Computed values

At the v2-sregTM level, neutral antisite rhodium on the antimony sublattice in LaRhNiSnSb [P4/nmm] (30 atoms per supercell) shows a density of states within about 0.4 eV of the Fermi level of 0.659 states/eV per atom.

According to PBEsol, a neutral Zn vacancy in Nb2Rh3Zn [P4/mmm] (24-atom cell) has a density of states within about 0.4 eV of the Fermi level of 0.837 states/eV per atom.

At the HSE06 level, Ca2LaIr(1 0 0) [Pnma] (7.5 Å thick film) shows a calculated band gap of 0.00 eV.

At the PBEsol level, V14PdIr [Pm-3m] (remark: doubtful: the average over energy may be far from the value at the Fermi level itself, and can even change the other way) shows a density of states within about 0.4 eV of the Fermi level of 1.167 states/eV per atom.

According to PET-OMAD-S (machine-learned potential), La5Tl3 [I4/mcm] has a formation energy of -0.40 eV/atom.

At the LDA level, ZrCoGe(0 0 1) [P4/nmm] (12.8 Å thick film) (remark: doubtful: it includes the strain energy of another functional's geometry) shows a surface energy of 1.47 J/m2.

At the HSE06 level, a neutral native chlorine interstitial in Tl2MnCl2Br4 [I4/mmm] (36 atoms per supercell) (remark: doubtful) shows a net spin moment of the cell of 15 μB.

According to HSE12+SOC, LaAgInGa(1 1 0) [F-43m] (7.5 Å thick film) (remark: doubtful: it includes the strain energy of another functional's geometry) has a surface energy of 0.77 J/m2.

At the HSEsol level, a cadmium dopant on an aluminum site in TiMo5Al2 [P-4m2] (1-in-8 replacement) shows a density of states within about 0.4 eV of the Fermi level of 0.460 states/eV per atom.

At the PET-OMAD-S (machine-learned potential) level, a neutral tungsten vacancy in WTiMo2Te8 [P-6m2] (48-site supercell, all Δμ = 0 relative to the elemental phases) (remark: doubtful: it includes the strain energy of another functional's geometry) shows a formation energy of 2.16 eV.

At the r2SCAN level, a neutral arsenic vacancy (next to 3 Sc and 3 Y) in Y5Sc3As8 [R-3m] (32 atoms per supercell) (remark: doubtful) shows a net spin moment of the cell of 0.001 μB and a largest spin moment on one atom of 0.000 μB.

At the r2SCAN+SOC level, an indium dopant on an antimony site in Hf4SbAs2P [P-6m2] (1-in-4 replacement) (remark: doubtful: it includes the strain energy of another functional's geometry) shows a substitution energy of 1.48 eV.

At the PBEsol level, a neutral native tellurium interstitial in Cd2Zn4SeTe5 [P3m1] (36-site supercell, all Δμ = 0 relative to the elemental phases) shows a formation energy of 1.85 eV.

According to r2SCAN, Sb substituting for Te in a sheet of WSTe (1 in 12) has a lattice constant a of 3.359 Å, a lattice constant b of 5.802 Å, a height between the outermost atoms of 3.844 Å, a mean distance from the doped site to its 3 nearest neighbours of 2.784 Å and a change in area per atom of -0.223 %.

At the mBEEF level, a (001) surface slab of HfVO4 (~10 Å thick ({110} of the parent tetragonal lattice), outermost O replaced by S) shows a density of states within about 0.2 eV of the Fermi level of 0.147 states/eV per atom, a spin polarisation near the Fermi level of 73.13 % and a largest spin moment on one atom of 1.692 μB.

According to GLLB-SC, a 2D sheet of W2S3Te [C2/m] (2L) has a hole mass (harmonic mean over directions) of 0.781 m_e.

At the HSE06 level, a neutral native lanthanum interstitial in LaAg3Zn2 [P6/mmm] (36-site supercell, all Δμ = 0 relative to the elemental phases) (remark: doubtful: it includes the strain energy of another functional's geometry) shows a formation energy of 2.06 eV.

At the r2SCAN+rVV10 level, MoRu4Co [P-6m2] (remark: doubtful: it includes the strain energy of another functional's geometry) shows a formation energy of 0.11 eV/atom.

According to PBEsol, a neutral native barium interstitial in NaBa4CuC2O10 [I-42m] (36-site supercell, all Δμ = 0 relative to the elemental phases) has a formation energy of 2.16 eV.

According to r2SCAN, a neutral aluminum vacancy in Hf2Ti2Al3 [Cmmm] (28 atoms per supercell) has a mean outward shift of the defect site's first shell of neighbours of 0.003 Å and a largest shift of a host atom of 0.103 Å.

According to r2SCAN, Mn2Ge(0 0 1) [I4/mmm] (6.1 Å thick film) (remark: doubtful: it includes the strain energy of another functional's geometry) has a surface energy of 1.13 J/m2.

At the HSE06 level, a neutral Zr vacancy (next to 2 Ge and 4 Si) in Zr3GeSi [C2/m] (30-atom cell) shows a density of states within about 0.4 eV of the Fermi level of 0.572 states/eV per atom.

At the r2SCAN level, a neutral arsenic vacancy (site 3 of 7) in InAl7As7Sb [Cm] (48 atoms per supercell) shows a mean outward shift of the defect site's first shell of neighbours of -0.157 Å and a largest shift of a host atom of 0.684 Å.

According to r2SCAN+rVV10, a zirconium dopant on a niobium site in CrTa2NbC4 [R3m] (1-in-4 replacement) has a density of states within about 0.4 eV of the Fermi level of 0.298 states/eV per atom, a spin polarisation near the Fermi level of 2.32 %, a net spin moment of the cell of 9.107 μB and a largest spin moment on one atom of 2.283 μB.

At the HSE06 level, RhPt2Zn(11-20) [R-3m] (9.6 Å thick film) (remark: doubtful: it includes the strain energy of another functional's geometry) shows a surface energy of 1.87 J/m2.

According to r2SCAN, Ta8CrMo11C8N12 [P3m1] has a density of states within about 0.4 eV of the Fermi level of 0.231 states/eV per atom.

According to HSE06, Bi3Sb5P6Se2 [Cm] (remark: doubtful: it relaxed to a cell whose proportions differ from the given one's by over 8%) has a calculated band gap of 0.00 eV.

At the r2SCAN level, Cs2KCrBr6(1 1 0) [Fm-3m] (15.7 Å thick film) shows an electron affinity of 4.21 eV.

According to r2SCAN+D3(BJ), a neutral nitrogen vacancy (next to 3 Al and 1 Ga) in YGaAl6N8 [P-42m] (32 atoms per supercell) (remark: doubtful: the moment doesn't fit the electron count, so bands are partly filled on this k-mesh) has a net spin moment of the cell of 0.852 μB and a largest spin moment on one atom of 0.059 μB.

At the HSE06 level, Sc4IrCu2In(11-20) [R-3m] (4.6 Å thick film) shows a density of states within about 0.2 eV of the Fermi level of 0.578 states/eV per atom.

At the HISS level, a neutral sulfur vacancy in Zr6MnS2 [P31m] (27 atoms per supercell) (remark: doubtful) shows a net spin moment of the cell of 7.279 μB.

According to PBEsol, BaCaLa(1 0 0) [P4/nmm] (7.8 Å thick film) has a surface energy of 0.59 J/m2.